DFT results

Q: What does r2SCAN+SOC give for Sb at the Ge position in YTaGe (P4/nmm, No. 129) (on 1 of 8 sublattice sites)?
A: The substitution energy is 0.1 eV.

Q: What does LDA give for the (100) surface of KAuTe2 (P4/mbm) (4.0 Å film) (remark: doubtful: it includes the strain energy of another functional's geometry)?
A: The surface energy is 0.2 J/m2.

Q: What does WC give for Ge at the Al position (9-fold site) in PdAl3 (Pnma, No. 62) (on 1 of 24 sublattice sites)?
A: The density of states within about 0.4 eV of the Fermi level is 0.263 states/eV per atom.

Q: What does PBEsol give for the (010) facet of La6ZnIn5 (Cmmm, No. 65) (d_slab = 16.4 Å) (remark: doubtful: the cells may differ in a second way, such as a distortion that only some of them made, so their differences needn't come from the stated change)?
A: The surface energy is 0.8 J/m2.

Q: What does SG4 give for PbSn3Te2Se2 (Cmmm)?
A: The shear modulus (Hill average) is 29.25 GPa, the Young's modulus (Hill average) is 73.62 GPa, the Poisson's ratio (Hill average) is 0.259, the longitudinal speed of sound in a polycrystal is 3.589 km/s, the transverse speed of sound in a polycrystal is 2.048 km/s and the elastic Debye temperature is 220.4 K.

Q: What does PBEsol give for O at the N position in Zr3SnN (Cmcm, No. 63) (on 1 of 6 sublattice sites)?
A: The density of states within about 0.4 eV of the Fermi level is 0.517 states/eV per atom.

Task: estimate the PET-MAD-S 1.6 (machine-learned potential) result for the (010) facet of Sr2PtZn (Amm2, No. 38) (d_slab = 4.4 Å).
Answer: surface energy 0.6 J/m2

Task: estimate the HSE06 result for the (100) facet of HfPtPdCu (I-4m2, No. 119) (d_slab = 7.9 Å).
Answer: work function 4.4 eV

Task: estimate the LDA result for the (100) facet of Rb2SiH5F (I4mm, No. 107) (d_slab = 8.6 Å).
Answer: electron affinity 2.1 eV

Q: What does HSE06 give for the (010) facet of Y8ZnAl2 (C2/m, No. 12) (d_slab = 7.6 Å) (remark: doubtful: it includes the strain energy of another functional's geometry)?
A: The surface energy is 1.1 J/m2.

Task: estimate the r2SCAN result for the (010) facet of LuH2O2Cl (P21/m, No. 11) (d_slab = 6.9 Å).
Answer: surface energy 0.6 J/m2

Task: estimate the HSEsol result for Cs2PbCl2At2 (I4/mmm, No. 139).
Answer: calculated smallest direct gap 3.011 eV

Task: estimate the MVS result for neutral Sb on the Te site in AuSbTe2 (Cmmm, No. 65) (32-atom simulation cell).
Answer: density of states within about 0.4 eV of the Fermi level 0.403 states/eV per atom

Q: What does r2SCAN give for Au at the Cd position in Cd2ZnSe3 (Imm2, No. 44) (on 1 of 10 sublattice sites)?
A: The lattice constant a is 4.169 Å, the lattice constant b is 12.63 Å, the lattice constant c is 6.022 Å, the mean distance from the doped site to its 4 nearest neighbours is 2.589 Å and the change in volume per atom is -0.846 %.

Q: What does DD-r2SCANH give for a neutral Mg-on-Ta antisite (site 2 of 2) in MgZrTa2O8 (P2) (24-atom cell)?
A: The calculated widest gap near the Fermi level is 2.969 eV, the calculated gap between filled and empty levels is 2.390 eV, the net spin moment of the cell is 3 μB and the largest spin moment on one atom is 0.841 μB.

Task: estimate the HSE06 result for Se at the O position in lithium niobite (LiNbO2) (dopant: Se, 2.78%).
Answer: lattice constant a 2.909 Å, lattice constant c 10.53 Å, mean distance from the doped site to its 6 nearest neighbours 2.377 Å and change in volume per atom 2.430 %